formula  symmetry  system  functional  result
VNb2TaO8  Pm, No. 6  -  MACE-MPA-0 (machine-learned potential)  lowest zone-center optical phonon frequency (negative if imaginary) 44.20 cm^-1
H2CdO2  -  two-dimensional crystal, -1% in-plane biaxial strain  DFT (PBEsol)  lowest zone-center optical phonon frequency (negative if imaginary) 223.3 cm^-1
GeAl2HfO6  P4/mmm, No. 123  -  MACE-MPA-0 (machine-learned potential)  lowest zone-center optical phonon frequency (negative if imaginary) -232.1 cm^-1
ordered Cd0.5Hg0.5Te  Pmn2_1, No. 31  -  r2SCAN meta-GGA  lowest zone-center optical phonon frequency (negative if imaginary) 17.87 cm^-1
SnGeGaSb3Te8  Pm, No. 6  -  PET-OMat-S (machine-learned potential)  lowest zone-center optical phonon frequency (negative if imaginary) 15.82 cm^-1
Hf3Si3N8  R3, No. 146  -  PET-OMAD-S (machine-learned potential)  lowest zone-center optical phonon frequency (negative if imaginary) 77.65 cm^-1
Li2MnN2  P-3m1, No. 164  +1.5% strain along the [1-100] axis, no transverse cell relaxation  r2SCAN meta-GGA  lowest zone-center optical phonon frequency (negative if imaginary) 311.4 cm^-1
ZnCl2  -  two-dimensional crystal, -1% in-plane biaxial strain  PET-MAD-S 1.6 (machine-learned potential)  lowest zone-center optical phonon frequency (negative if imaginary) 122.0 cm^-1
ZnSe  -  under biaxial strain of -3% in the (001) plane  DFT (PBE)  lowest zone-center optical phonon frequency (negative if imaginary) 202.7 cm^-1
Cd2HgS2Se  Imm2, No. 44  -  PET-OMat-S (machine-learned potential)  lowest zone-center optical phonon frequency (negative if imaginary) 31.09 cm^-1
NiAs-type NiTe  P6_3/mmc, No. 194  under biaxial strain of +1% in the (0001) plane  PW91  lowest zone-center optical phonon frequency (negative if imaginary) 47.96 cm^-1
Co2PdPt  P21/m  -  EAM (force field)  lowest zone-center optical phonon frequency (negative if imaginary) 86.11 cm^-1
trigonal Te  P3221  -  PBE+D3(BJ)  lowest zone-center optical phonon frequency (negative if imaginary) 80.98 cm^-1
Mg2HgSeTe2  I-4m2, No. 119  -  DFT (PBEsol)  lowest zone-center optical phonon frequency (negative if imaginary) 28.61 cm^-1
KSn2Cl5  I4/mcm, No. 140  under an applied pressure of 4 GPa  DFT (PBE)  lowest zone-center optical phonon frequency (negative if imaginary) 48.47 cm^-1; average high-frequency dielectric constant 4.858; zero-frequency electronic refractive index (directional average) 2.204
ordered AlP0.4As0.6  Imm2, No. 44  -  PET-MAD-S 1.6 (machine-learned potential)  lowest zone-center optical phonon frequency (negative if imaginary) 81.16 cm^-1